CCHCCHO* dissociation to CCHCCO* + H* at the (10-11) surface of ruthenium by RPBE//rev-vdW-DF2 => reaction barrier measured from the adsorbed reactant 0.53 eV
reaction Ni(CH2CHCH2)(Cp)* → Ni(CH2CHCH2)* + (Cp)* on Ni(111) by optB88-vdW//rev-vdW-DF2 (remark: the same calculation in rev-vdW-DF2 missed its lab check; the saddle is mainly another motion than the bond's breaking) => reaction barrier measured from the adsorbed reactant 0.48 eV, ETS − E(gas-phase reactant) -0.55 eV
the reaction CN* → C* + N* on Cu(111) by RPBE//rev-vdW-DF2 (remark: the surface itself rearranges) => reaction barrier measured from the adsorbed reactant 4.34 eV
the reaction IrO(MeCp)* → IrO* + (MeCp)* on Ir(111) by RPBE//rev-vdW-DF2 (remark: the path may rise further; only an estimate, as no saddle converged) => reaction barrier measured from the adsorbed reactant 0.61 eV
CHC* → C2* + H* on the Si-terminated CoSi2(111) surface by r²SCAN+rVV10//rev-vdW-DF2 (remark: the same calculation in rev-vdW-DF2 missed its lab check) => reaction barrier measured from the adsorbed reactant 1.46 eV
the reaction TiHN* → TiN* + H* on N/Ti-terminated TiN(100) by r²SCAN+rVV10//rev-vdW-DF2 (remark: the same calculation in rev-vdW-DF2 missed its lab check) => reaction barrier measured from the adsorbed reactant 1.44 eV
CH3NH2(ads) → CH2NH2(ads) + H(ads) on Si-terminated C54-phase TiSi2(111) by r²SCAN+rVV10//rev-vdW-DF2 (remark: the same calculation in rev-vdW-DF2 missed its lab check; the barrier may be too low, as DFT didn't follow the whole path) => reaction barrier measured from the adsorbed reactant 1.44 eV, ETS − E(gas-phase reactant) 0.50 eV
reaction ring-C6* → chain-C6* on Ni-terminated δ-Ni2Si(100) (axes b < a < c), chain-C6: a chain of bare carbon atoms, ring-C6: a ring of bare carbon atoms by optB88-vdW//rev-vdW-DF2 (remark: the same calculation in rev-vdW-DF2 missed its lab check) => reaction barrier measured from the adsorbed reactant 0.26 eV